First-principles data

formula	symmetry	system	experimental value	theory	workfunction [eV]
tantalum (Ta)	No. 229	(111) slab, 7.6 Å film	work function 4 eV (bcc, single crystal, (111) face, thermionic emission)	DFT-PBEsol	3.84
ZrTi2(11-20) surface	No. 187	9.4 Å film	-	DFT-PBEsol	4.29
WMoSi4	C2/m	(100) surface, 3.9 Å film	-	DFT-PBE	4.47
TaWMo(110) surface	No. 42	3.9 Å film	-	RPBE	3.69
Ti3CN2(001) surface	No. 139	19.1 Å film	-	DFT (LDA)	3.36
NaSn2As2(11-20) surface	No. 166	8.1 Å film	-	DFT-PBE	4.44
PtPdSi2(010) surface	No. 31	16.7 Å film	-	DFT-PBE	4.84
Cd2NF(11-20) surface	No. 166	5.2 Å film	-	DFT-PBEsol	4.69